According to SevenNet-l3i5 (machine-learned potential), Ag2InGaTe4 in I-4 has a Debye temperature from elastic constants of 153.0 K.
At the DFT-PBEsol level, YSc2AlN4 in P2/m, no. 10 shows a Debye temperature from elastic constants of 786.9 K.
At the PET-OMat-S (machine-learned potential) level, HfGeSi4N8 in I-4 shows a Debye temperature from elastic constants of 622.1 K.
At the PET-OMAD-S (machine-learned potential) level, ordered GeTe0.5Se0.5 in Pm, no. 6 shows a Debye temperature from elastic constants of 229.3 K.
According to PET-OMat-S (machine-learned potential), Co3Re in Imm2 has a Debye temperature from elastic constants of 430.6 K.
At the MACE-MPA-0 (machine-learned potential) level, LaScO3 in P21/m shows a Debye temperature from elastic constants of 399.6 K.
According to DFT-PBE, CdZnNb2O7 in C2, no. 5 has a Debye temperature from elastic constants of 275.0 K.
According to SevenNet-l3i5 (machine-learned potential), Sc4AlGaN6 in Cm, no. 8 has a Debye temperature from elastic constants of 548.5 K.
According to DFT-PBE, L12 Pd3Au in Pm-3m has a Debye temperature from elastic constants of 250.1 K.
At the DFT-PBEsol level, ScZnInO4 in R3m, no. 160 shows a Debye temperature from elastic constants of 450.9 K.
At the PET-MAD-S 1.6 (machine-learned potential) level, ordered PbSi1.5Ge2.5 in C2, no. 5 shows a Debye temperature from elastic constants of 281.0 K.
According to DFT-PBE, NbW2Mo3 in Cmm2, no. 35 has a Debye temperature from elastic constants of 397.3 K.
At the DFT-PBEsol level, BaLa2ZrO6 in P2_1/c, no. 14 shows a Debye temperature from elastic constants of 349.4 K.
According to Stillinger-Weber (force field), Hg3Cd2SeTe4 in Cm has a Debye temperature from elastic constants of 162.8 K.
At the PET-OMat-S (machine-learned potential) level, MoIrO4 in P21/c shows a Debye temperature from elastic constants of 469.0 K.
At the MACE-MPA-0 (machine-learned potential) level, Li2Na5AgO4 in C2/m, no. 12 shows a Debye temperature from elastic constants of 316.9 K.